crystal	space group	system	functional	remark	result
In2SnO5	Cmcm, no. 63	chlorine on the oxygen site, at (0, 0.05, 0.12), Wyckoff 8f, defect E_form minimized over allowed chemical potentials	r²SCAN with HSE06 band edges	-	formation energy with Fermi level at valence band top (charge +1) -1.67 eV; formation energy with Fermi level at valence band top (charge 0) 1.22 eV
La2RhBi4 (100)	P-4m2, no. 115	top layer half a layer of LaBi2, then LaRhBi2	r²SCAN+rVV10	-	outer atoms move out from slab middle (La) -0.31 Å
LaMgPd (11-20)	P-62m, no. 189	top layer Mg, then 2 La	r²SCAN	-	work function 2.79 eV
BaYCuTe2Se	Cmcm	Fe on Cu's site	r²SCAN+rVV10 with HSE06 band edges	-	zero phonon line (hole capture at charge 0) 0.73 eV; relaxation energy (hole capture at charge 0) 0.29 eV; mean phonon energy (hole capture at charge 0) 18 meV; lower bound on the Huang Rhys factor (hole capture at charge 0) 16.6; classical barrier to nonradiative capture (hole capture at charge 0) 0.16 eV; emission peak if radiative (hole capture at charge 0) 0.44 eV
ordered Mg0.2Hg0.8S	I-4m2, no. 119	(Hg_Mg + Mg_Hg) defect complex, charge: 0	r²SCAN+rVV10	-	energy to exchange two nearby atoms 0.03 eV
HgGa4As4Se	R3m	interstitial H	HSE06	-	transition level above valence band (+1/0) 0.98 eV; transition level below conduction band (+1/0) 0.00 eV
FeTi2(PO4)3 (01-12)	R-3c, no. 167	top layer half a layer of O, then half a layer of Fe, half a layer of O and 2 O	r²SCAN	-	outer atoms move out from slab middle (O) -0.21 Å
La2Pd2O5	P42/m, no. 84	chlorine on the oxygen site, Wyckoff site 8k, x = 0.2, y = 0.59, z = 0.24, growth conditions minimizing the defect formation energy	r²SCAN with HSE06 band edges	-	formation energy with Fermi level at valence band top (charge +1) 0.99 eV; formation energy with Fermi level at valence band top (charge 0) 3.11 eV; formation energy with Fermi level at valence band top (charge -1) 5.50 eV
magnesium monoxide (MgO)	-	complex of scandium on the magnesium site and aluminum on the magnesium site	r²SCAN	at or just beyond a band edge in HSE06	transition level above valence band (+1/0) 6.01 eV
Ruddlesden–Popper Sr3Ti2O7	-	niobium on the titanium site	r²SCAN with HSE06 band edges	-	transition level above valence band (+1/0) 3.44 eV; transition level below conduction band (+1/0) 0.00 eV
chalcopyrite magnesium germanium diphosphide	-	antisite germanium on the phosphorus sublattice, at the allowed chemical potentials that minimize its formation energy	r²SCAN with HSE06 band edges	-	formation energy with Fermi level at valence band top (charge +2) 1.45 eV; formation energy with Fermi level at valence band top (charge +1) 1.26 eV; formation energy with Fermi level at valence band top (charge 0) 1.54 eV; formation energy with Fermi level at valence band top (charge -1) 2.59 eV
Ba2Si5N8	Pmn21, no. 31	carbon on the nitrogen site, 2a site, fractional coordinates 0, 0.58, 0.1, growth limit where the defect forms most readily	r²SCAN with HSE06 band edges	further charges may be stable	formation energy with Fermi level in mid gap 0.93 eV
Hf2Pd (001)	I4/mmm, no. 139	top layer half a layer of Pd, then Hf	r²SCAN	-	work function 4.37 eV
Ti6Mo2Zn (010)	C2/m, no. 12	top layer Ti6Mo2Zn, then Ti6Mo2Zn	r²SCAN	-	surface energy 2.03 J/m²
Na5Nd4Si4O16F	I-4, no. 82	chlorine on the oxygen site, 8g (0.11, 0.38, 0.03), in the defect's most favourable growth limit	r²SCAN with HSE06 band edges	-	formation energy with Fermi level at valence band top (charge +1) -2.03 eV; formation energy with Fermi level at valence band top (charge 0) 3.23 eV; formation energy with Fermi level at valence band top (charge -1) 8.14 eV
cubic scandium sesquioxide	Ia-3, no. 206	complex of a missing scandium atom and fluorine on the oxygen site	HSE06	the host may rearrange around F_O–v_Sc(+1)	net spin moment (charge +1) 1 μB